Simulation summary

| Compound | Space group | Theory | Distance to the next valence band [eV] |
|---|---|---|---|
| CsCaDyCl6 | P312 | r2SCAN+rVV10 | 0.00 |